Simulation summary

enargite-type Cu3PS4
functional: GGA-PBEsol
remark: doubtful
mean electronic relative permittivity: 10.24
long-wavelength refractive index (mean over directions): 3.200

monoclinic AgAu2C6LiNa2 in #5
functional: r²SCAN
mean electronic relative permittivity: 4.046
long-wavelength refractive index (mean over directions): 2.012

monoclinic GeKMg3P4Rb in #3
functional: r²SCAN
mean electronic relative permittivity: 5.887
long-wavelength refractive index (mean over directions): 2.426

monoclinic CdHg2Mg3S6 in #12
functional: GGA-PBEsol
mean electronic relative permittivity: 6.028
long-wavelength refractive index (mean over directions): 2.455

orthorhombic perovskite KNbO3, +1.6% isotropic strain within the (010) plane
functional: DFT-LDA
mean electronic relative permittivity: 5.326
long-wavelength refractive index (mean over directions): 2.308
observed: unstrained KNbO3 (Amm2): electronic permittivity = 4.69, refractive index = 2.33 (at 633 nm)

monoclinic Al4InSb5 in #8
functional: r²SCAN
mean electronic relative permittivity: 10.93
long-wavelength refractive index (mean over directions): 3.305

cubic AsBa2O6Ta in #225
functional: GGA-PBEsol
mean electronic relative permittivity: 6.184
long-wavelength refractive index (mean over directions): 2.487
birefringence (extraordinary less ordinary index): 0.000

Al2SiGeP2 in Cm
functional: GGA-PBEsol
remark: doubtful
mean electronic relative permittivity: 10.77
long-wavelength refractive index (mean over directions): 3.281